First-principles data

When a ferroelectric Pca2_1 HfO2(001) film sandwiched between N-terminated VN(111) electrodes under short-circuit conditions (NaCl-type VN strained onto a film of 8 cation planes, sharp-interface monodomain model, polarization relative to the cubic CaF₂-type structure) is calculated with HSE06 band edges on the r2SCAN+rVV10 line-up (remark: this method missed its lab check; an electrode reconstructed), the hole injection barrier at the electrode to which the polarization points is 1.40 eV.
When a polar Pca2_1 HfO2(001) slab between the (111) faces of two copper electrodes shorted together (MFM stack with abrupt interfaces, single-domain FE of 8 cation layers, FCC copper strained to the FE lattice, P counted from nonpolar cubic fluorite) is calculated with PBEsol on r2SCAN+rVV10 geometries (remark: the same calculation in HSE06 missed its lab check; the electrode is strained by up to 5.3%), the hole injection barrier at the electrode to which the polarization points is 1.74 eV.